Computed values

Compound	Space group	System	Method	Remark	Result
B4Cr	#71	-0.8% axial strain in the [100] direction	r²SCAN	-	lowest optical phonon at the zone centre (negative if imaginary) 384.7 cm⁻¹
Ag2PbSe2	#164	-	r²SCAN	doubtful	hole mass (harmonic mean over directions) 0.773 m_e
Cu2Mg3Rh	#123	-	optB88-vdW	-	volume 15.3 Å³ per atom
Nb5Mo3	P4/mmm	-	PET-OMat-S (machine-learned potential)	-	elastic constant C44 29.64 GPa; Poisson's ratio (Hill average) 0.393; longitudinal speed of sound in a polycrystal 5.347 km/s; transverse speed of sound in a polycrystal 2.243 km/s; elastic Debye temperature 292.3 K
β-Ga2Se3	-	+3% isotropic strain within the (010) plane	r²SCAN	-	longest distance from Se to its first shell of neighbours 2.508 Å; strain normal to the (010) plane -1.390 %
Au2CaSn2	#139	-	PBEsol+D3(BJ)	without LO-TO splitting	top optical phonon 213 cm⁻¹
Ba2SrSnO	P4/mmm	-	r²SCAN	-	volume 31.0 Å³ per atom
Ag4SnSb	P4mm	-	GGA-PBEsol	-	bulk modulus 88 GPa
Al3In3N5Sb	#8	-	r²SCAN	-	density 5.672 g/cm³; mean distance to the nearest neighbour 2.040 Å; lattice constant a 11.26 Å; lattice constant b 3.451 Å; lattice constant c 10.19 Å; β of the conventional cell 114.2 °
Fr4SeS5	Cm	-	GGA-PBEsol	without LO-TO splitting	top optical phonon 454 cm⁻¹
Bi2Ca2O2Pb3	#115	-	MACE-MPA-0 (machine-learned potential)	-	volume 26.7 Å³ per atom
Ca4PSn	#123	-	r²SCAN	-	volume 30.9 Å³ per atom
CaAg2As2	P-3m1	-	GGA-PBEsol	-	lowest optical phonon at the zone centre (negative if imaginary) 49.43 cm⁻¹
Co3Rh2Ta3	#38	-	HISS	-	density of states within about 0.4 eV of the Fermi level 0.327 states/eV per atom; highest zone-centre vibration of the computed cell 276.2 cm⁻¹
Ca2CdI6	P-31m	-	r2SCAN+D3(BJ)	-	energy of formation -1.72 eV per atom
Al6Ga4TaZr	#121	-	HSE	doubtful	energy of mixing from TaGa2Al3 and ZrGa2Al3 in the P-4m2 structure 5.156 meV/atom
Cd5MgS5Se	#156	-	r²SCAN	-	volume 25.5 Å³ per atom
Hf2Si	#140	+2% axial strain in the [110] direction	GGA-PBEsol	-	lowest optical phonon at the zone centre (negative if imaginary) 104.8 cm⁻¹
AgLi7O4	#215	-	GGA-PBEsol	doubtful: the cell and its end members may not have kept one structure	energy of mixing from Li2O and Ag2O in the Fm-3m structure 70.47 meV/atom
AlIn2MgSr	#119	-	HSE	-	density of states within about 0.2 eV of the Fermi level 0.222 states/eV per atom
AlCoIrZr	#216	+2.4% biaxial strain in (001), no Poisson relaxation	r²SCAN	without LO-TO splitting	top optical phonon 273 cm⁻¹
GaAlBP3	P3m1	-	GGA-PBEsol	-	volume 17.3 Å³ per atom
CaGa3Ru2	#191	-	HSE	-	calculated band gap 0.00 eV
FeAuF6	R-3	-1.6% biaxial strain in the (10-10) plane	N12-SX	-	net moment 0.38 μB per atom
GeSi4C5	Imm2	-	HSE	-	volume 10.6 Å³ per atom
Al3RhRu2	#123	-	r²SCAN	-	density 8.075 g/cm³; mean distance to the nearest neighbour 2.570 Å; lattice constant a 2.976 Å; lattice constant c 8.960 Å; mean distance from the Ru site to its 8 nearest neighbours 2.570 Å
body-centered cubic F6S	-	at 4 gigapascals	HSE06+D3	-	lowest optical phonon at the zone centre (negative if imaginary) -73.85 cm⁻¹
AgAu2InSr2	#1	-	mBEEF	-	density of states within about 0.4 eV of the Fermi level 0.511 states/eV per atom
YIn2Cu3O6	C2/m	-	r²SCAN	-	static permittivity 9.5
BaBiAsO6	P312	-	r²SCAN	-	energy of formation -1.68 eV per atom
As3Hf2Sn	#115	-	BEEF-vdW	-	density of states within about 0.2 eV of the Fermi level 0.339 states/eV per atom
AlGaRu	#47	-	HSE	-	calculated band gap 0.00 eV